DFT results

DFT (r2SCAN) gives Mn3SiGe in R-3m a magnetic moment per atom of 1.6 μB/atom.
hybrid DFT (HSE06) gives an iridium(IV) fluoride(100) slab in Fdd2, No. 43 (7.0 Å film) a magnetic moment per atom of 0.5 μB/atom.
DFT (PBEsol) predicts that a Pt7MnSi2(100) slab in I4/mmm, No. 139 (7.9 Å film) (remark: not the ground state) has a magnetic moment per atom of 0.4 μB/atom.
r²SCAN+D3(BJ) predicts that a sheet of RuInI6 in C2 (1 layer) has a magnetic moment per atom of 0.1 μB/atom.
DFT (PBEsol) gives Ruddlesden–Popper potassium tetrafluoronickelate (remark: not the ground state) a magnetic moment per atom of 0.3 μB/atom.
DFT (r2SCAN) gives NaCrF6 in Fm-3m a magnetic moment per atom of 0.1 μB/atom.
DFT-LDA gives a CrNaSe2(11-20) slab in R3m, No. 160 (9.3 Å film) a magnetic moment per atom of 0.8 μB/atom.
HSE03 gives a (010)-cut slab of Pd5Fe (about 11 Å thick, with Cu for the outermost Pd) a magnetic moment per atom of 0.7 μB/atom.
TASK predicts that NiCrLa2O6 in R-3, No. 148 has a magnetic moment per atom of 0.4 μB/atom.
hybrid DFT (HSE06) gives Sm2CN2O2 in P-3m1, No. 164 a magnetic moment per atom of 1.4 μB/atom.
SCAN+rVV10 predicts that a perovskite erbium orthochromite(100) slab (5.5 Å film) has a magnetic moment per atom of 1.2 μB/atom.
DFT (r2SCAN) predicts that the (010) surface of Ti4Fe2As3 in Amm2 (22.1 Å film) (remark: doubtful) has a magnetic moment per atom of 0.4 μB/atom.
r²SCAN+rVV10 predicts that MnCo2Se6 in C2/m has a magnetic moment per atom of 0.3 μB/atom.
HSE12s gives a FeScSi(100) slab in P4/nmm, No. 129 (9.7 Å film) a magnetic moment per atom of 0.7 μB/atom.
hybrid DFT (HSE06) predicts that an AlCrF6(11-20) slab in R-3, No. 148 (9.9 Å film) has a magnetic moment per atom of 0.4 μB/atom.
DFT (r2SCAN) gives a (110)-cut slab of Al4Mn (about 9 Å thick ({210} on the underlying cubic axes), with Ga for the outermost Al) a magnetic moment per atom of 0.6 μB/atom.